r2SCAN meta-GGA gives Mo at the fcc Cu Σ5 (210)[001] symmetric tilt GB (Cu-site substitution, d = 1.1 Å from the GB plane, GB area per solute 0.86 nm²) (remark: this method missed its lab check) an E_seg vs. substitutional solute in bulk Cu (E_seg < 0: segregation favored) of 0.15 eV.